First-principles data

Sb₂SiO₅ (100) surface (C2/c) | r2SCAN+rVV10 | γ_surf 0.59 J/m2